Simulation summary

## FeVMoO7 (P-1, No. 2)
r2SCAN+U results
rms displacement u_rms of Fe along [100] at T = 298 K: 0.079 Å
root mean square displacement (RMSD) of Fe along the crystallographic b axis at 298 K: 0.084 Å
298 K rms displacement ⟨u_c²⟩^(1/2) of iron atoms: 0.090 Å
rms displacement u_rms of V along [100] at T = 298 K: 0.080 Å
root mean square displacement (RMSD) of V along the crystallographic b axis at 298 K: 0.078 Å
298 K rms displacement ⟨u_c²⟩^(1/2) of vanadium atoms: 0.076 Å

## nickel cobalt cyclotetraphosphate (NiCoP4O12) (C2/c, No. 15)
r2SCAN+U results
rms displacement u_rms of Ni along [100] at T = 298 K: 0.075 Å
root mean square displacement (RMSD) of Ni along the crystallographic b axis at 298 K: 0.074 Å
298 K rms displacement ⟨u_c²⟩^(1/2) of nickel atoms: 0.073 Å
rms displacement u_rms of Co along [100] at T = 298 K: 0.083 Å
root mean square displacement (RMSD) of Co along the crystallographic b axis at 298 K: 0.072 Å
298 K rms displacement ⟨u_c²⟩^(1/2) of cobalt atoms: 0.087 Å

## Cs2CaThTe4 (P2/m, No. 10)
r2SCAN+rVV10 results
rms displacement u_rms of Cs along [100] at T = 298 K: 0.163 Å
root mean square displacement (RMSD) of Cs along the crystallographic b axis at 298 K: 0.159 Å
298 K rms displacement ⟨u_c²⟩^(1/2) of cesium atoms: 0.135 Å
rms displacement u_rms of Ca along [100] at T = 298 K: 0.114 Å
root mean square displacement (RMSD) of Ca along the crystallographic b axis at 298 K: 0.121 Å
298 K rms displacement ⟨u_c²⟩^(1/2) of calcium atoms: 0.129 Å

## lithium manganese hydroxysulfate (LiMn(SO4)(OH)) (P21/c, No. 14)
r2SCAN+U results
rms displacement u_rms of Li along [100] at T = 298 K: 0.132 Å
root mean square displacement (RMSD) of Li along the crystallographic b axis at 298 K: 0.116 Å
298 K rms displacement ⟨u_c²⟩^(1/2) of lithium atoms: 0.135 Å
rms displacement u_rms of Mn along [100] at T = 298 K: 0.105 Å
root mean square displacement (RMSD) of Mn along the crystallographic b axis at 298 K: 0.091 Å
298 K rms displacement ⟨u_c²⟩^(1/2) of manganese atoms: 0.090 Å

## La2CrSbO7 (Imma, No. 74)
r2SCAN+U results
rms displacement u_rms of La along [100] at T = 298 K: 0.068 Å
root mean square displacement (RMSD) of La along the crystallographic b axis at 298 K: 0.086 Å
298 K rms displacement ⟨u_c²⟩^(1/2) of lanthanum atoms: 0.081 Å
rms displacement u_rms of Cr along [100] at T = 298 K: 0.060 Å
root mean square displacement (RMSD) of Cr along the crystallographic b axis at 298 K: 0.059 Å
298 K rms displacement ⟨u_c²⟩^(1/2) of chromium atoms: 0.058 Å

## TaW7 (P4/mmm)
DFT (r2SCAN) results
298 K rms displacement ⟨u_c²⟩^(1/2) of tantalum atoms: 0.046 Å
rms vibrational amplitude of tantalum in a direction perpendicular to c at 298 K: 0.046 Å
298 K rms displacement ⟨u_c²⟩^(1/2) of tungsten atoms: 0.046 Å
rms vibrational amplitude of tungsten in a direction perpendicular to c at 298 K: 0.046 Å

## Ga2SeS2 (Cc)
DFT (r2SCAN) results
rms displacement u_rms of Ga along [100] at T = 298 K: 0.107 Å
root mean square displacement (RMSD) of Ga along the crystallographic b axis at 298 K: 0.105 Å
298 K rms displacement ⟨u_c²⟩^(1/2) of gallium atoms: 0.100 Å
rms displacement u_rms of Se along [100] at T = 298 K: 0.108 Å
root mean square displacement (RMSD) of Se along the crystallographic b axis at 298 K: 0.099 Å
298 K rms displacement ⟨u_c²⟩^(1/2) of selenium atoms: 0.095 Å

## CsK2Ho(PO4)2 (P-3m1, No. 164)
DFT (r2SCAN) results
298 K rms displacement ⟨u_c²⟩^(1/2) of phosphorus atoms: 0.085 Å
rms vibrational amplitude of phosphorus in a direction perpendicular to c at 298 K: 0.072 Å
298 K rms displacement ⟨u_c²⟩^(1/2) of oxygen atoms: 0.140 Å
rms vibrational amplitude of oxygen in a direction perpendicular to c at 298 K: 0.127 Å

## alpha-MgPd3 (I4/mmm)
DFT (r2SCAN) results
298 K rms displacement ⟨u_c²⟩^(1/2) of magnesium atoms: 0.093 Å
rms vibrational amplitude of magnesium in a direction perpendicular to c at 298 K: 0.092 Å
298 K rms displacement ⟨u_c²⟩^(1/2) of palladium atoms: 0.082 Å
rms vibrational amplitude of palladium in a direction perpendicular to c at 298 K: 0.082 Å

## ordered Mg0.25Cd0.75O (Pmmm, No. 47)
DFT (r2SCAN) results
rms displacement u_rms of Mg along [100] at T = 298 K: 0.082 Å
root mean square displacement (RMSD) of Mg along the crystallographic b axis at 298 K: 0.123 Å
298 K rms displacement ⟨u_c²⟩^(1/2) of magnesium atoms: 0.081 Å
rms displacement u_rms of Cd along [100] at T = 298 K: 0.076 Å
root mean square displacement (RMSD) of Cd along the crystallographic b axis at 298 K: 0.072 Å
298 K rms displacement ⟨u_c²⟩^(1/2) of cadmium atoms: 0.075 Å

## RbLa2NbO6 (C2/m, No. 12)
DFT (r2SCAN) results
rms displacement u_rms of Nb along [100] at T = 298 K: 0.067 Å
root mean square displacement (RMSD) of Nb along the crystallographic b axis at 298 K: 0.066 Å
298 K rms displacement ⟨u_c²⟩^(1/2) of niobium atoms: 0.065 Å
rms displacement u_rms of O along [100] at T = 298 K: 0.090 Å
root mean square displacement (RMSD) of O along the crystallographic b axis at 298 K: 0.088 Å
298 K rms displacement ⟨u_c²⟩^(1/2) of oxygen atoms: 0.098 Å

## InAlO3 (Pnma)
DFT (r2SCAN) results
rms displacement u_rms of In along [100] at T = 298 K: 0.057 Å
root mean square displacement (RMSD) of In along the crystallographic b axis at 298 K: 0.070 Å
298 K rms displacement ⟨u_c²⟩^(1/2) of indium atoms: 0.059 Å
rms displacement u_rms of Al along [100] at T = 298 K: 0.057 Å
root mean square displacement (RMSD) of Al along the crystallographic b axis at 298 K: 0.059 Å
298 K rms displacement ⟨u_c²⟩^(1/2) of aluminum atoms: 0.057 Å

## K6CuSi2O8 (P-1, No. 2)
DFT (r2SCAN) results
rms displacement u_rms of K along [100] at T = 298 K: 0.142 Å
root mean square displacement (RMSD) of K along the crystallographic b axis at 298 K: 0.140 Å
298 K rms displacement ⟨u_c²⟩^(1/2) of potassium atoms: 0.127 Å
rms displacement u_rms of Cu along [100] at T = 298 K: 0.102 Å
root mean square displacement (RMSD) of Cu along the crystallographic b axis at 298 K: 0.097 Å
298 K rms displacement ⟨u_c²⟩^(1/2) of copper atoms: 0.087 Å

## Ta2Co2AlSb (I-42d)
DFT (r2SCAN) results
298 K rms displacement ⟨u_c²⟩^(1/2) of antimony atoms: 0.058 Å
rms vibrational amplitude of antimony in a direction perpendicular to c at 298 K: 0.055 Å

## Pb4Cu(SO4)2(OH)6 (P-1)
DFT (r2SCAN) results
rms displacement u_rms of H along [100] at T = 298 K: 0.164 Å
root mean square displacement (RMSD) of H along the crystallographic b axis at 298 K: 0.186 Å
298 K rms displacement ⟨u_c²⟩^(1/2) of hydrogen atoms: 0.180 Å
rms displacement u_rms of S along [100] at T = 298 K: 0.124 Å
root mean square displacement (RMSD) of S along the crystallographic b axis at 298 K: 0.104 Å
298 K rms displacement ⟨u_c²⟩^(1/2) of sulfur atoms: 0.101 Å

## cation-ordered wurtzite Zn3WN4
DFT (r2SCAN) results
rms displacement u_rms of N along [100] at T = 298 K: 0.073 Å
root mean square displacement (RMSD) of N along the crystallographic b axis at 298 K: 0.073 Å
298 K rms displacement ⟨u_c²⟩^(1/2) of nitrogen atoms: 0.074 Å